DFT results

crystal  space group  system  theory  semilocal ionisation energy [eV]  semilocal electron affinity [eV]
tetragonal ordered Mg0.2Zn0.8Te (3 1 2) surface  No. 82  against: ZnTe  r²SCAN+rVV10  5.53  3.47